Simulation summary

Cs2CaCdSb2 (P-4m2) | r²SCAN (remark: without LO-TO splitting) | highest-frequency Γ mode without LO–TO splitting: 199 cm⁻¹
tetragonal Al2AuTi (P4/mmm) | HSE (remark: without LO-TO splitting) | highest-frequency Γ mode without LO–TO splitting: 353 cm⁻¹
trigonal PtHfS4 (P-3m1) | optB88-vdW (remark: without LO-TO splitting) | highest-frequency Γ mode without LO–TO splitting: 332 cm⁻¹
Zn2SiO4-III | GGA-PBEsol (remark: without LO-TO splitting) | highest-frequency Γ mode without LO–TO splitting: 998 cm⁻¹
Ga4Al2P3As3 (P-4m2), +1.5% uniaxial strain along [100] | r²SCAN (remark: without LO-TO splitting) | highest-frequency Γ mode without LO–TO splitting: 436 cm⁻¹
monoclinic ordered Hf0.25Ti0.75O2 (P2/m) | GGA-PBEsol (remark: without LO-TO splitting) | highest-frequency Γ mode without LO–TO splitting: 801 cm⁻¹
tetragonal In2Pd4La (I4/mmm) | GGA-PBEsol (remark: without LO-TO splitting) | highest-frequency Γ mode without LO–TO splitting: 228 cm⁻¹
tetragonal TiSrSb (I4/mmm) | MACE-MPA-0 (machine-learned potential) (remark: without LO-TO splitting) | highest-frequency Γ mode without LO–TO splitting: 163 cm⁻¹
rhombohedral ordered In0.25Ga0.75Sb (R3m) | r²SCAN (remark: without LO-TO splitting) | highest-frequency Γ mode without LO–TO splitting: 218 cm⁻¹
monoclinic PS2 (C2) | MACE-MPA-0+D3(BJ) (machine-learned potential) (remark: without LO-TO splitting) | highest-frequency Γ mode without LO–TO splitting: 452 cm⁻¹
cubic InAuMg (F-43m) | DFT-LDA (remark: without LO-TO splitting) | highest-frequency Γ mode without LO–TO splitting: 215 cm⁻¹
tetragonal K2RbTeF (P4/mmm) | GGA-PBEsol (remark: without LO-TO splitting) | highest-frequency Γ mode without LO–TO splitting: 219 cm⁻¹
rhombohedral ordered VSi0.75Ge0.25 (R3) | GGA-PBEsol (remark: without LO-TO splitting) | highest-frequency Γ mode without LO–TO splitting: 462 cm⁻¹
CdZn4SeTe4 (Imm2) | MACE-MPA-0 (machine-learned potential) (remark: without LO-TO splitting) | highest-frequency Γ mode without LO–TO splitting: 197 cm⁻¹
PtAu3 (C2/m) | EAM (force field) (remark: without LO-TO splitting) | highest-frequency Γ mode without LO–TO splitting: 134 cm⁻¹
rhombohedral GaTa2C (R3m) | MACE-MPA-0 (machine-learned potential) (remark: without LO-TO splitting) | highest-frequency Γ mode without LO–TO splitting: 515 cm⁻¹